Simulation summary

CaPtSi in Pnma, r²SCAN geometry, b < a < c setting
functional: PBEsol + Boltzmann transport with a constant relaxation time
remark: the same calculation in r2SCAN missed its lab check on Hall coefficients for a constant mean free path; a component's sign depends on the scattering that is assumed
ordinary RH at 295 K (H ∥ a, low-field limit, negative if electron-like): 3.38 ×10⁻¹⁰ m³/C
ordinary Hall effect (OHE) coefficient in a weak b-axis magnetic field at 295 K (negative for electrons): -2.61 ×10⁻¹⁰ m³/C
low-field ordinary Hall coefficient RH at 295 K for B ∥ c: 1.33 ×10⁻¹⁰ m³/C
ordinary Hall coefficient R0 in the weak-field limit at 295 K, averaged over directions (negative for electron-like carriers): 0.700 ×10⁻¹⁰ m³/C

a-In-Ga-O (cation ratio In:Ga = 3:1), Ga atom (neighbours O at 1.84, 1.95, 1.96 and 1.98 Å; H at 1.76 Å; nearest metal In at 2.95 Å; 1.76 Å from the defect) at an O vacancy holding one H (charge +1; as H on metal; the missing O was bonded to 1 In and 2 Ga; nearest metals Ga at 2.1 Å, In at 2.3 Å, Ga at 2.7 Å, Ga at 3.3 Å and In at 3.5 Å)
functional: HSE06 ΔSCF on r²SCAN geometries
remark: not checked against measurements; a learned potential made the glass; without the cell's charged background, about 0.2 eV higher per unit of positive charge
gallium 2p core-level binding energy minus its mean value in the film without defects: 0.29 eV